{"formula": "SrPbNb2O6", "sg": "P4/mmm", "case": "+3% biaxial strain in the (001) plane", "xc": "DFT (PBE)", "density of states within about 0.2 eV of the Fermi level [states/eV per atom]": 0.339, "energy relative to the unstrained cell [meV/atom]": 24.28, "mean in-plane stress, positive in tension [GPa]": 9.162}
{"formula": "NbSrO3", "sg": "Pm-3m", "case": "at a pressure of 10 GPa", "xc": "DFT (PBEsol)", "density of states within about 0.2 eV of the Fermi level [states/eV per atom]": 0.218}
{"formula": "ordered Zr0.5Ti0.5Si2", "sg": "F222", "xc": "DFT (PBE)", "density of states within about 0.2 eV of the Fermi level [states/eV per atom]": 0.356}
{"formula": "indium monosulfide (InS)", "sg": "Fm-3m", "xc": "DFT (LDA)", "density of states within about 0.2 eV of the Fermi level [states/eV per atom]": 0.488, "mean Fermi velocity [10⁵ m/s]": 7.951}
{"formula": "Cu4AgRh", "sg": "Cm", "case": "constrained to the NiAgCu4 lattice", "xc": "DFT (PBEsol)", "density of states within about 0.2 eV of the Fermi level [states/eV per atom]": 0.459}
{"formula": "NiCo3Si4", "sg": "R3", "case": "at a pressure of 3 GPa", "xc": "DFT (PBEsol)", "density of states within about 0.2 eV of the Fermi level [states/eV per atom]": 0.384}
{"formula": "TaNiSi2", "sg": "Pmn21", "xc": "DFT (r2SCAN)", "density of states within about 0.2 eV of the Fermi level [states/eV per atom]": 0.401}
{"formula": "gallium(II) sulfide (GaS)", "sg": "F-43m", "xc": "DFT (LDA)", "density of states within about 0.2 eV of the Fermi level [states/eV per atom]": 0.856, "mean Fermi velocity [10⁵ m/s]": 3.822, "energy relative to the R-3m structure [meV/atom]": 462.2}
{"formula": "CuCoLa2Sb4", "sg": "P-4m2", "case": "+0.75% (001) biaxial strain", "xc": "WC", "density of states within about 0.2 eV of the Fermi level [states/eV per atom]": 0.664, "spin polarisation near the Fermi level [%]": -35.97}
{"formula": "RuSr2O2S2", "sg": "Imm2", "xc": "DFT (r2SCAN)", "density of states within about 0.2 eV of the Fermi level [states/eV per atom]": 0.421}
{"formula": "CdI2-type rhodium ditelluride", "case": "+1.2% (0001) biaxial strain", "xc": "DFT (PBEsol)", "density of states within about 0.2 eV of the Fermi level [states/eV per atom]": 0.542, "mean Fermi velocity [10⁵ m/s]": 6.411, "energy relative to the unstrained cell [meV/atom]": 2.898, "mean in-plane stress, positive in tension [GPa]": 1.566}
{"formula": "Sc2Ru3Cu3C2", "sg": "P4mm", "xc": "DFT (r2SCAN)", "density of states within about 0.2 eV of the Fermi level [states/eV per atom]": 0.376}